rev-vdW-DF2 with spin-orbit coupling run on a 5-layer stack of WS2 in AbA BcB CaC AcA CbC stacking, sites lettered from the bottom, anions in capitals (remark: not checked against measurements) finished: ΔV (electrostatic potential averaged over atomic sites, layer 2 − layer 1, counted from the bottom) = -51.7 mV, ΔV (electrostatic potential averaged over atomic sites, layer 3 − layer 2, counted from the bottom) = -60.9 mV, ΔV (electrostatic potential averaged over atomic sites, layer 4 − layer 3, counted from the bottom) = -0.8 mV, ΔV (electrostatic potential averaged over atomic sites, layer 5 − layer 4, counted from the bottom) = -67.8 mV
DFT-LDA run on Gd-doped wurtzite AlN with Gd on 25% of cation sites, stress-free, one quasi-random Al36Gd12N48 cell, uniform polarization reversal through the layered hexagonal structure (remark: not checked against measurements) finished: energy barrier for polarization reversal = 234.1 meV per formula unit, energy of the switched state referenced to the as-built state, dopants staying on the same sites = 11.4 meV per formula unit